amorphous In-Ga-Zn oxide (In:Ga:Zn = 2:1:1), O atom (bonded to 4 In; 2.95 Å from the defect) at an O vacancy holding two H (charge +2; as one H on metal and a hydroxyl; the missing O was bonded to 1 In, 2 Ga and 1 Zn; nearest metals Ga at 1.7 Å, Zn at 2.0 Å, In at 2.2 Å, Ga at 2.9 Å and In at 3.8 Å) | r²SCAN (remark: such values missed their lab check; a learned potential made the glass) | oxygen-17 quadrupolar coupling C_Q 3.04 MHz | asymmetry parameter η of the electric field gradient tensor 0.84
dissociation of adsorbed IrF<sub>6</sub> into adsorbed IrF<sub>5</sub> and F on Si-precovered Ir(211) (3.7 Si atoms per nm²), lateral cell area: 1.09 nm² | optB88-vdW//rev-vdW-DF2 (remark: the same calculation in rev-vdW-DF2 missed its lab check on clean surfaces' barriers; further bonds break past the saddle) | E<sub>TS</sub> relative to the gas-phase reactant -4.23 eV